DFT results

amorphous InGaZnO4 of low density (4.75 g/cm³), In atom (neighbours O at 2.07, 2.16, 2.16, 2.25 and 2.25 Å; nearest metal Ga at 2.97 Å; 2.15 Å from the defect) at an O vacancy (charge +1; the missing O was bonded to 3 In; nearest metals In at 1.8 Å, In at 2.0 Å, In at 2.2 Å, Zn at 3.2 Å and Zn at 3.4 Å)
functional: HSE06 on r2SCAN geometries
remark: not checked against measurements; a learned potential made the glass; this method's Ga and In couplings were 30 to 70% too small in two measured radicals; the isotropic part lacks core polarization; this form is never the stable one in HSE06
isotropic ¹¹⁵In hyperfine coupling: 145 MHz
principal ¹¹⁵In hyperfine value (smallest in size): 136 MHz
principal ¹¹⁵In hyperfine value (middle in size): 137 MHz
principal ¹¹⁵In hyperfine value (largest in size): 162 MHz

clean Ru(0001), surface Ru atom (bonded to H and 9 Ru, and to S of the adsorbate; 0.1 Å above the adsorbate-free surface's top heavy atom; one of 2 alike) beside reacted H2S (split into S (on Ru) and 2 × H (on Ru)), at a coverage of 0.99/nm²
functional: RPBE ΔSCF on r2SCAN+rVV10 geometries
remark: other products may be lower
core-level Ru 3d5/2 binding energy (from the Fermi level, calibrated to one measured line): 279.80 eV
core-level Ru 3d5/2 binding-energy shift (relative to the substrate's own line): -0.19 eV

amorphous In-Ga-Zn oxide (In:Ga:Zn = 1:1:4), Zn atom (with a share of the trapped electrons; neighbours O at 1.94 and 2.06 Å; nearest metal Zn at 2.50 Å; 1.07 Å from the defect) at an O vacancy holding one H (charge -1; as H on metal; the missing O was bonded to 4 Zn; nearest metals Zn at 1.1 Å, Zn at 1.6 Å, Zn at 2.2 Å, Zn at 3.2 Å and Zn at 3.3 Å)
functional: r²SCAN
remark: a learned potential made the glass; metals trap two of the electrons, and in HSE06 such forms are almost never as stable as charge +1; includes a lasting rearrangement of the glass
gain of s electrons in the atom's sphere (relative to the same atom without the defect): 0.14

4H-silicon carbide in P63mc, Mg-vacancy pair (Mg_Si–v_C), hexagonal Si site plus cubic (k) C site, M(q = +1) = 1 μ_B, M(q = 0) = 0 μ_B
functional: HISS + one-dimensional multiphonon theory with HSE06 coupling
remark: from an extrapolated curve; near or past the s-wave limit, so it only shows fast capture; such values missed their lab check badly, and real capture can be far faster
direct multiphonon capture cross-section at 300 K (hole capture at charge 0): 2.6e-14 cm²

restructured amorphous Ta2O5 surface bearing OH groups following uptake of 1.6 HF per nm², reaction HF(g) → HF(surface, split or whole), surface unit cell of 1.27 nm²
functional: RPBE//r2SCAN+rVV10
remark: not checked against measurements; one patch of a glass that a learned potential made
mean reaction energy (from zero up to this coverage): -1.02 eV
mean reaction energy (from 0.8 per nm² up to this coverage): -1.26 eV

the gas-phase dissociative ionization e⁻ + SiH2(PH3) → SiH2⁺ + PH3 + 2 e⁻
functional: ωB97M-V//ωB97X-D3(BJ)
remark: not checked against measurements
thermochemical threshold energy at 0 K: 9.97 eV

clean Ir(111), Cl atom (bonded to 3 Ir of the surface) of reacted Si2Cl6 (split into Cl2Si (on Ir), Cl3Si (on Ir) and Cl (on Ir)), at a coverage of 0.98/nm²
functional: RPBE ΔSCF on r2SCAN+rVV10 geometries
remark: its lab check passed, but had no case like this; other products may be lower
core-level Cl 2p3/2 binding energy (from the Fermi level, calibrated to one measured line): 198.78 eV

diffusion of the Rh vacancy along the coincidence interface of RhAl(110) with O-terminated α-quartz SiO2(0001), 10:6 coincidence cell, rotation angle 0°, SiO2 strained by 0.9% and -1.1%
functional: r²SCAN
remark: this method missed its lab check; an idealized interface; metastable, as the host can rebuild around the defect
migration barrier (along [001]): 2.75 eV
migration barrier (along [1-10]): 2.83 eV
migration barrier in the easiest direction minus the bulk's: -0.89 eV
migration barrier in the easiest direction minus the bulk's, plus the segregation energy: -2.59 eV

Si2H6 adsorbed on Si(100)-(2×1), with one H on each dimer atom, coverage 0.85 per nm², intact
functional: r2SCAN+rVV10
remark: some Bader basins are ill defined
net Bader charge on the adsorbate: -0.02 e

asymmetric 60° (-9 3 4)/(-5 -1 20) GB in C11b-WSi2
functional: LAK + Landauer transport
remark: the same calculation in r2SCAN missed its lab check on pure metals' clean boundaries; a form of nearly equal energy has another resistance; sensitive to the cell, as the crystal has few channels
specific resistance: 15.5 fΩ m²
mean electron reflection probability (incident from the (-9 3 4) grain): 66.6 %
mean electron reflection probability (incident from the (-5 -1 20) grain): 70.2 %
Landauer conductance per area: 0.04425 ×10¹⁵ S/m²

gas-phase reaction Mg(NEtMe)2 + NH3 → Mg(NH2)(NEtMe) + HNEtMe
functional: transition-state theory on r2SCAN-D4//PBE0-D3(BJ)
remark: not checked against measurements; the saddle lies below the separated products; the reactants first form a complex; the barrier from the reactants' complex may be much higher; at the collision or kT/h limit
log10 of the rate per molecule in s⁻¹ under 100 Pa of the co-reactant (300 °C): 6.9
log10 of the rate per molecule in s⁻¹ under 100 Pa of the co-reactant (400 °C): 6.9

the gas-phase ion-pair formation e⁻ + BH(NMe2) → B(NMe2)⁺ + H⁻ + e⁻
functional: B2GP-PLYP-D3(BJ)//ωB97X-D3(BJ)
remark: not checked against measurements
thermochemical threshold energy at 0 K: 10.71 eV

monoclinic (P21/c) Hf0.5Zr0.5O2 with Gd on 3.12% and Ga on 3.12% of cation sites and compensating vacancies on 1.56% of O sites, 0 GPa, Hf15Zr15GdGaO63 quasirandom supercell, single configuration
functional: r²SCAN
remark: not checked against measurements
energy relative to the polar Pca21 phase: -46.9 meV per formula unit

reaction RuO3F2(g) → RuO2F2(g) + O(g)
functional: PBE0-D3(BJ)//ωB97X-D3(BJ)
remark: not checked against measurements
bond dissociation energy at 0 K: 1.84 eV

the product complex of the gas-phase reaction Si(CH3)3(NHSi(CH3)3) + Si(OH)2(OSiH3)2 → Si(CH3)3(OSi(OH)(OSiH3)2) + Si(CH3)3(NH2), singlet; second reactant: a molecular model of a geminal silanol; surface modeled: silica
functional: ωB97X-D3(BJ)
H-N distance (bond that the reaction forms): 1.01 Å
H-N Mayer bond order (bond that the reaction forms): 0.94

reaction NH* → H* + N* on Al/Ni-terminated NiAl(110) precovered with 10.7 O per nm², 0.94 nm² surface supercell
functional: harmonic transition-state theory on optB88-vdW//rev-vdW-DF2
remark: the same calculation in rev-vdW-DF2 missed its lab check on clean surfaces' barriers; the surface itself rearranges
log10 of the backward rate constant in s⁻¹ (300 °C, per site at unit coverages): 3.7